DFT results

Y$_{3}$SbSe$_{2}$ (Immm)
functional: r²SCAN+rVV10
imaginary part of the dielectric constant due to interband transitions at 0.5 eV: 14
imaginary part of the dielectric constant due to interband transitions at 0.75 eV: 4.3
imaginary part of the dielectric constant due to interband transitions at 1 eV: 1.8
imaginary part of the dielectric constant due to interband transitions at 1.25 eV: 1.4
imaginary part of the dielectric constant due to interband transitions at 1.5 eV: 1.4
imaginary part of the dielectric constant due to interband transitions at 2 eV: 2.2